Computed values

At the PBEsol+D3(BJ) level, neutral Li in an interstitial position (Li_i) in monoclinic CaSb2O4 (C2/m, #12) (28-atom simulation cell) shows a cell spin magnetic moment of 0.999 μB and a largest local magnetic moment (spin contribution) of 0.235 μB.
According to hybrid DFT (HSE06), orthorhombic Cd2Zn2S3Se (Fmm2, #42) has a cell parameter a of 8.027 Å, a b-axis length of 8.078 Å and a cell length c of 11.54 Å.
At the HSE06+D3(BJ) level, a sheet of W2Mo3S2Se8 (Cm) (1 layer) (remark: doubtful: it includes the strain energy of another functional's geometry) shows an E_f of -0.61 eV per atom.
At the DFT (r2SCAN) level, hexagonal Ti4AuAsN2 (P-6m2, #187) shows an electronic DOS in a window of about ±0.4 eV centered on the Fermi energy of 0.475 states/eV per atom.
At the r²SCAN+rVV10 level, trigonal AuCu (P-3m1, #164) (remark: doubtful) shows an electronic DOS in a window of about ±0.4 eV centered on the Fermi energy of 0.303 states/eV per atom.
At the HISS level, a (001)-oriented orthorhombic ZrPdIn2 surface (Cmcm, #63) (10.4-Å-thick slab) (remark: doubtful: it includes the strain energy of another functional's geometry) shows an E_surf of 1.61 J/m^2.
At the r²SCAN+SOC level, Au on the Zn site (Au_Zn) in cubic MgHfZn2 (Fm-3m, #225) (1 in every 16 substituted) shows a substitution energy of -1.09 eV.
According to hybrid DFT (HSE06), neutral Hf on the Nb site (Hf_Nb) in tetragonal Hf2Nb2CN3 (P4/mmm, #123) (32-site supercell, all Δμ = 0 relative to the elemental phases) (remark: doubtful: it includes the strain energy of another functional's geometry) has an E_f of -1.51 eV.
According to DFT (PBEsol), Au on the Pd site (Au_Pd) (site 1 of 4) in triclinic Ti2NbPd8 (P-1, #2) (1 in every 24 substituted) has a substitution energy of 0.18 eV.
According to PET-OMat-S (machine-learned potential), a (010)-oriented orthorhombic YScInN3 surface (Pmmn, #59) (7.1-Å-thick slab) has an E_surf of 0.85 J/m^2.
According to SG4, Cu on the Au site (Cu_Au) in A15 Ta3Au (Pm-3n, #223) (1 in every 8 substituted) (remark: doubtful: it includes the strain energy of another functional's geometry) has a substitution energy of 0.62 eV.
At the HISS level, a (11-20)-oriented trigonal CdZn2S2Te surface (P3m1, #156) (6.1-Å-thick slab) shows an electron affinity χ of 3.39 eV.